{"formula": "PdAg5", "sg": "Cmmm", "xc": "r2SCAN meta-GGA", "unit-cell edge length a [Å]": 4.100, "cell length b [Å]": 12.11, "c [Å]": 4.065, "crystal density [g/cc]": 10.62, "mean nearest-neighbour distance [Å]": 2.851, "minimum first-shell coordination distance d_min of Pd [Å]": 2.848}
{"formula": "AlVO4 (aluminum vanadium oxide)", "sg": "P2/c", "case": "at a pressure of 3 GPa", "xc": "r2SCAN meta-GGA", "unit-cell edge length a [Å]": 4.327, "cell length b [Å]": 5.330, "c [Å]": 4.677, "crystal density [g/cc]": 4.370, "mean nearest-neighbour distance [Å]": 1.799, "mean distance between the aluminum site and the 8 closest atoms [Å]": 2.151}